Computed values

crystal & space group & case & functional & remark & result \\
\hline
Ta3N5 (tantalum(V) nitride) & Imm2 & -1.5% equibiaxial strain in (001) & r2SCAN & - & electron effective mass 1.20 m₀ \\
InCuO & Aem2 & -1.5% uniaxial strain along [100], other dimensions held & PBEsol & - & density of states N(E) averaged over approximately EF ± 0.4 eV 0.185 states/eV per atom; total energy per atom referenced to zero strain 1.919 meV atom⁻¹ \\
Al3 As2 Sb1 & Imm2 & (001) biaxial strain, ε∥ = +2%, ε⊥ = 0 & PBEsol & - & softest optical mode frequency at q = 0 (negative if unstable) 75.65 cm^-1 \\
VN (vanadium nitride) & P-62m & - & LDA & - & density of states N(E) averaged over approximately EF ± 0.2 eV 0.282 states/eV per atom \\
O5 W1 Zr1 & Pmn2_1 & - & PBEsol & - & length of lattice vector a 3.839 Å; unit cell dimension b 3.906 Å; cell parameter along the c axis 13.39 Å; volumetric mass density 5.872 g cm⁻³; average nearest-neighbor distance 1.896 Å \\
Hg4 P4 Pb1 Si1 & Amm2 & under an applied pressure of 1 GPa & PBEsol & doubtful & density of states N(E) averaged over approximately EF ± 0.2 eV 0.303 states/eV per atom \\
FeNiP2Br2 & Pm & at 9 GPa & PBEsol & - & length of lattice vector a 5.024 Å; unit cell dimension b 3.303 Å; cell parameter along the c axis 5.521 Å; volumetric mass density 6.097 g cm⁻³; average nearest-neighbor distance 2.220 Å; d_min(Ni–first shell) 2.161 Å \\
S1 Se1 W1 & - & nanosheet, uniaxial ε = -0.75% along the shortest lattice translation & PBEsol & doubtful & CBM depth below vacuum 3.3 eV \\